Simulation summary

HSE06 predicts that a Fe interstitial defect (Fe_i) in beta-gallia (charge +3, 5 unpaired electrons) (remark: rough, as a distortion around the defect is nearly unstable) has a longitudinal force constant ΦL(Fe–O) for the 2 O atoms nearest to Fe of 13.5 eV/Å², a spring constant for stretching between iron and the 3rd closest oxygen atom of 8.1 eV/Å², a k_stretch(Fe–O) for the 4th nearest O of 2.2 eV/Å² and a radial spring constant between iron and the 5th to 6th closest oxygen atoms of -0.8 eV/Å².